DFT results

Si0.5Ge0.5(100)-(2×1):Cl surface with one Cl bonded to each dimer atom, one impact of a neutral 25 eV Kr atom, 0° incidence (along the normal), aimed 0.1 Å from the top Si atom, passing an Cl 1.9 Å above the top at 0.64 Å and an Si at the top at 0.10 Å, slab temperature 0 K, depths from the uppermost host atom, positive into the slab
functional: r2SCAN molecular dynamics
remark: one trajectory, not a mean
depth of the projectile at t = 57.8 fs: -2.49 Å
depth of the projectile at t = 76.2 fs: -1.94 Å
depth of the projectile at t = 132.5 fs: -0.72 Å
depth of the projectile at t = 216.5 fs: -1.10 Å
depth of the projectile at t = 258.5 fs: -1.71 Å
depth of the projectile at t = 336.5 fs: -2.96 Å